First-principles data

calcium platinum germanide (Ca2PtGe3) (space group Cm) by r²SCAN => ħω_p 2.93 eV, rms electron group velocity at EF 5.25 ×10⁵ m/s, ρ0λ product 31.8 ×10⁻¹⁶ Ω m², minimum plasma energy ħω_p 2.06 eV, maximum plasma frequency 3.53 eV, ρ × λ (best axis) 21.5 ×10⁻¹⁶ Ω m²
strontium tin bromide (SrSn5Br12) (space group C2/m) by r2SCAN+rVV10 => electric field gradient Vzz at Sr 1.88 ×10²¹ V/m², asymmetry parameter of the electric field gradient at Sr 0.01, absolute value of the nuclear quadrupole coupling constant of strontium 13.8 MHz, frequency of the uppermost Sr NQR line 2.31 MHz
Y3Cu3Zn8 (space group Immm) by r²SCAN => orbital-resolved DOS at EF for Y 4d (eV⁻¹ per Y atom) 1.24, orbital-resolved DOS at EF for Cu 3d (eV⁻¹ per Cu atom) 0.10, orbital-resolved DOS at EF for Zn 3d (eV⁻¹ per Zn atom) 0.012
tantalum manganese germanide (Ta2Mn3Ge) (space group P63/mmc) by r²SCAN => density of states at the Fermi level with spin-orbit coupling 0.77 per eV per atom
Ti2AuSn intermetallic (space group I4/mmm) by r²SCAN => n(Ti 3d) per atom summed over filled states 3.0, occupied Ti 3d band center relative to the Fermi level -1.76 eV, n(Au 5d) per atom summed over filled states 9.5, occupied Au 5d band center relative to the Fermi level -5.42 eV, n(Sn 5s) per atom summed over filled states 1.4, occupied Sn 5s band center relative to the Fermi level -8.34 eV
PdPtCuAl intermetallic (space group Pmmm) by r²SCAN => ħω_p (intraband, unscreened) 4.71 eV, lowest of the three principal unscreened plasma energies 3.97 eV, ħω of the lowest plasmon 18.00 eV, plasmonic figure of merit −ε′/ε″ at 633 nm 0.25, absorptance averaged over the solar spectrum in the opaque limit 37 %, light transmittance τv of a 10 nm layer 22 %
C4H4AgN3O2 (space group Pca21) by r2SCAN+rVV10 => shortest C–H distance 1.08 Å, shortest C–O distance 1.24 Å, shortest C–N distance 1.32 Å, shortest Ag–N distance 2.18 Å
cesium gadolinium mercury selenide (CsGdHgSe3) (space group Cmcm) by r2SCAN+rVV10 => formation energy relative to the convex hull 0.0 meV/atom, cohesive energy per atom 3.77 eV atom⁻¹, crystal density 6.45 g cm⁻³, SOC-corrected formation energy -1.458 eV atom⁻¹ [experimental value: density 6.405 g/cm³ (orthorhombic, 153 K, calculated from X-ray cell)]